{"formula": "MgO", "sg": "Fm-3m", "case": "Na on Mg's site next to a vacancy of O, charge 0, spin 1/2, about C4v symmetry, nucleus: Na with 5 O at 2.21 to 2.22 Å, part of the defect, 4.27 Å from the atom with the most spin", "xc": "r2SCAN on HSE06 geometries", "²³Na quadrupolar coupling constant C_Q [MHz]": 4.19, "∫(ρ↑ − ρ↓) dV over the atom's Voronoi cell [electrons]": 0.103}